With MEAM (force field), we obtain for NiPd in P4/nmm, No. 129 ((2,2) superlattice) a bulk modulus B of 188 GPa.
Calculations on rock-salt HfN in Fm$\bar{3}$m, No. 225 with SevenNet-l3i5 (machine-learned potential) yield a bulk modulus B of 260 GPa. In the lab, it shows a bulk modulus of 306 GPa (rock salt, from single-crystal elastic constants).